Calculated properties

formula  case  theory  remark  shortest S(adsorbate)-Ti(surface) bond length [Å]
MeSH adsorbed on TiN(111), with a full layer of O in the places of the next N  molecularly adsorbed at 1.08 per nm²  RPBE  the slab relaxes otherwise than in r2SCAN+rVV10; an idealized termination  2.59